First-principles data

| compound | system | functional | remark | result |
|---|---|---|---|---|
| an O vacancy with added 2 H near the interface of amorphous Al2O3 on amorphous In3GaZn2O8 | 5.2 Å into the amorphous Al2O3 from interface 1 | HISS | one site in one model; one charge is only metastable; the same calculation in HSE06 missed its lab check | transition level above valence band of amorphous In3GaZn2O8 (+2/+1) 6.03 eV; transition level above valence band of amorphous In3GaZn2O8 (+2/0) 4.05 eV |
| oxygen vacancy with incorporated nitrogen near the interface between amorphous HfO2 and the amorphous In3GaZn2O8 beneath it | depth in a-In3GaZn2O8 = 6.4 Å, relative to interface 1 | HISS | one site in one model; the glass itself may hold the carrier; includes a wider rearrangement of the stack; the same calculation in HSE06 missed its lab check | transition level above valence band of amorphous In3GaZn2O8 (+2/0) 2.48 eV; transition level above valence band of amorphous In3GaZn2O8 (+2/-1) 2.45 eV |